Calculated properties

| compound | symmetry | functional | Fermi velocity averaged over the Fermi surface [10⁵ m/s] | unscreened plasma energy averaged over polarisation directions [eV] | direction-averaged ρλ [10⁻¹⁶ Ω m²] |
|---|---|---|---|---|---|
| Ru2RhPt | P2/m | r²SCAN | 4.613 | 8.338 | 4.214 |